Calculated properties

InGaZnO$_4$ in the amorphous phase, O atom (bonded to 1 In, 1 Ga and 1 Zn; 2.89 Å from the defect) at an O vacancy (charge +2; the missing O was bonded to 1 In, 1 Ga and 1 Zn; nearest metals In at 2.2 Å, Ga at 2.4 Å, Zn at 2.7 Å, Zn at 2.8 Å and In at 3.2 Å)
functional: HSE06 on r2SCAN geometries
remark: such values missed their lab check; a learned potential made the glass
quadrupole coupling C_Q of ¹⁷O: 4.06 MHz